At the r2SCAN+rVV10 on rescaled rev-vdW-DF2 geometries level, Sb_Si in the surface plane of C54-TiSi$_2$(111) (Si termination) (axis convention a < b < c) (remark: the same calculation in rev-vdW-DF2 missed its lab check on pure metals; the clean surface is partly reconstructed) shows a ΔE$_{sub}$ (Sb from SbH$_3$(g) − 3/2 H$_2$(g), Si to Si(s)) of -1.94 eV and a segregation energy ΔE$_{seg}$ referenced to a like site 4.4 Å beneath the surface (negative values favour this site) of -1.78 eV.
According to RPBE on rescaled rev-vdW-DF2 geometries, W in place of one Ru atom 0.8 Å below the stepped Ru(10-15) surface (remark: the same calculation in rev-vdW-DF2 missed its lab check on pure metals) has a W_Ru defect formation energy with chemical potentials from solid W and solid Ru of -0.23 eV and a segregation energy ΔE$_{seg}$ referenced to a like site 3.9 Å beneath the surface (negative values favour this site) of 0.11 eV.
According to BEEF-vdW on rescaled rev-vdW-DF2 geometries, O in place of one Ir atom 0.6 Å below the Si-terminated IrSi(011) surface (axes b < a < c, O relaxes off the site) (remark: the same calculation in rev-vdW-DF2 missed its lab check on pure metals) has an E$_{sub}$ (O from H$_2$O(g) − H$_2$(g), Ir to Ir(s)) of 0.67 eV and a segregation energy ΔE$_{seg}$ referenced to a like site 3.5 Å beneath the surface (negative values favour this site) of -1.43 eV.
At the BEEF-vdW on rescaled rev-vdW-DF2 geometries level, a ferromagnetic Ni(111) slab with one Cu-for-Ni substitution 4.0 Å below the surface (remark: the same calculation in rev-vdW-DF2 missed its lab check on pure metals) shows a Cu-on-Ni substitutional formation energy E$_{form}$ with chemical potentials from the elemental solids (Ni ferromagnetic) of 0.19 eV.